- AgPuF5 [C2/c]: r2SCAN shifted to the HSE06 gap n (E ∥ b, λ = 589 nm) 1.72, principal refractive index at 589 nm (axis inclined 32° to c) 1.76, n (λ = 589 nm, E at 29° to a) 1.87
- RbCmTe4 [P4/nbm]: r2SCAN+rVV10 average Bader charge of Rb 0.79 e, mean net atomic charge of curium from Bader analysis 1.61 e, average Bader charge of Te -0.60 e
- B2 ErAu: r2SCAN meta-GGA N(E_F) 0.46 per eV per atom
- Ti4Pt3Cu4 [Immm]: r2SCAN meta-GGA mean Bader atomic volume of titanium 9.8 Å3, mean Bader atomic volume of platinum 20.6 Å3, mean Bader atomic volume of copper 13.5 Å3
- La4Cu3Ge [Pmm2]: r2SCAN meta-GGA Ge 4s orbital occupancy per atom 1.4, E_F-referenced center of mass of the occupied Ge 4s partial DOS -8.19 eV, Ge 4p orbital occupancy per atom 3.0, E_F-referenced center of mass of the occupied Ge 4p partial DOS -1.92 eV
- Ra2OsH6 [Fm-3m]: r2SCAN shifted to the HSE06 gap photon energy at which the direct absorption coefficient reaches 10 μm⁻¹ 4.87 eV, absorption coefficient at 589 nm from direct transitions 0.00 per μm, photovoltaic efficiency limit of a 0.5 μm film from direct optical transitions 1.6 %
- La3Au2Zn [Cmmm]: r2SCAN meta-GGA λ_dip (reflectance) 720 nm, reflectance R(λ_dip) 57 %
- Zr6C2NS3 [C2/m]: r2SCAN meta-GGA elastic stiffness constant C46 29.4 GPa
- Np2Be4AlSi3 [P-4m2]: r2SCAN meta-GGA imaginary part of the interband dielectric function at 0.5 eV 48, imaginary part of the interband dielectric function at 0.75 eV 38, imaginary part of the interband dielectric function at 1 eV 29, imaginary part of the interband dielectric function at 1.25 eV 26, imaginary part of the interband dielectric function at 1.5 eV 23, imaginary part of the interband dielectric function at 2 eV 18
- Ag2Zn4Ga5 [C2/m]: r2SCAN meta-GGA average Bader charge of Ag -0.32 e, average Bader charge of Zn 0.13 e, average Bader charge of Ga 0.03 e
- elpasolite Cs2LiGdBr6: r2SCAN+rVV10 spin splitting between the valence band edges 0.00 eV, spin splitting between the conduction band edges 0.90 eV
- C16H12Br2N4O2 [P-1]: r2SCAN+rVV10 first-neighbor distance r(C–Br) 1.90 Å